cubic GaSb, free holes by r²SCAN + SOC (remark: The undoped crystal's own electrons and holes change the coefficient by 10 μV/K or more up to 10¹⁸ per cm³ at 600 K and up to 10¹⁹ at 900 K, and the second set's often at heavier doping and lower temperature too. Those values, of which some even have their sign reversed, hang on the gap, and on giving electrons and holes the same relaxation time. r2SCAN usually makes a gap too narrow. HSE06 gives these bands a gap of 0.66 eV) => (S²σ/τ)_max at T = 300 K 4.2 ×10¹⁰ W/(m K² s), (S²σ/τ)_max at T = 600 K 16 ×10¹⁰ W/(m K² s), (S²σ/τ)_max at T = 900 K 35 ×10¹⁰ W/(m K² s)